| Crystal | System | Functional | Remark | Isotropic part of the ⁶⁷Zn hyperfine interaction [MHz] | ⁶⁷Zn hyperfine coupling Axx (smallest-magnitude principal value) [MHz] | Intermediate-magnitude principal value of the ⁶⁷Zn hyperfine tensor [MHz] | ⁶⁷Zn hyperfine principal value (largest in magnitude) [MHz] |
|---|---|---|---|---|---|---|---|
| amorphous Ga-Zn oxide (Ga:Zn = 1:2) | Zn atom (neighbours O at 1.92, 1.94, 1.99 and 2.05 Å; nearest metal Zn at 2.72 Å; 4.99 Å from the defect) at an O vacancy holding one H (charge 0; as H on metal; the missing O was bonded to 1 Ga and 3 Zn; nearest metals Ga at 1.7 Å, Zn at 2.0 Å, Zn at 2.8 Å, Zn at 3.1 Å and Ga at 3.5 Å) | HSE06 on r2SCAN geometries | not checked against measurements; a learned potential made the glass; the structure isn't a minimum in HSE06; it may ionize in a larger cell; the isotropic part lacks core polarization; this form is never the stable one in HSE06 | 17.9 | 17.5 | 17.7 | 18.6 |
| underdense amorphous InGaZnO4 of density 4.75 g/cm³ | Zn atom (neighbours O at 1.90 and 1.93 Å; nearest metal Zn at 2.74 Å; 2.34 Å from the defect) with the most spin in its sphere at an O vacancy holding one H (charge 0; as H on metal; the missing O was bonded to 1 In and 3 Zn; nearest metals Zn at 1.8 Å, Zn at 1.9 Å, In at 2.1 Å, Zn at 2.3 Å and Zn at 3.4 Å) | LAK on r2SCAN geometries | not checked against measurements; a learned potential made the glass; the isotropic part lacks core polarization; this form is never the stable one in HSE06 | 365 | 352 | 358 | 385 |